{"compound": "Zn5Ag", "space_group": "P4/mmm", "method": "r²SCAN", "density [g/cm³]": 8.186, "mean distance to the nearest neighbour [Å]": 2.711, "lattice constant a [Å]": 2.759, "lattice constant c [Å]": 11.58, "mean distance from the Zn site to its 12 nearest neighbours [Å]": 2.738}
{"compound": "Li3Zn", "space_group": "P-6m2", "method": "r²SCAN", "density [g/cm³]": 2.076, "mean distance to the nearest neighbour [Å]": 2.811, "lattice constant a [Å]": 2.873, "lattice constant c [Å]": 9.647, "mean distance from the Li site to its 12 nearest neighbours [Å]": 2.924}